Compound  System  Method  Remark  log10 of the site-normalised net rate (s⁻¹) at 150 °C, parallel reactions not considered  log10 of the site-normalised net rate (s⁻¹) at 250 °C, parallel reactions not considered  log10 of the site-normalised net rate (s⁻¹) at 350 °C, parallel reactions not considered
non-crystalline SiO2 with 4.1 surface OH groups per square nanometer  reaction O-[C3H9Si]* + Hf(MeCp)2Me(OMe) → O-Hf(MeCp)2(OMe)* + [C3H9Si]Me (Hf(MeCp)2Me(OMe) = methoxo(methyl)bis(methylcyclopentadienyl)hafnium) at a full inhibitor layer of (dimethylamino)trimethylsilane (bound by SiMe3(NMe2) + H* → SiC3H9* + C2H7N; 2.8 per nm²), supercell area 1.45 nm², p_gas = 10 Pa  transition-state theory on optB88-vdW//r2SCAN+rVV10  not checked against measurements; from a constrained structure, not a true saddle; one patch of a glass that a learned potential made; the final products' energy is unknown; the slab has a lower form; with estimated vibrations  -38.2  -31.6  -27.2